First-principles data

We ran sX-LDA on a neutral vacancy on the Cl sublattice (V_Cl) in CuH3NCl (I2_13, no. 199) (48 atoms per supercell) (remark: doubtful) and found that its calculated maximum gap around the Fermi energy is 1.875 eV.
We ran HSE06 on a neutral vacancy on the Te sublattice (V_Te) (site 4 of 5) in Zn8SeTe7 (Cm, no. 8) (32 atoms per supercell) and found that its calculated maximum gap around the Fermi energy is 1.932 eV and its calculated energy separation between the highest filled and lowest empty states is 1.932 eV.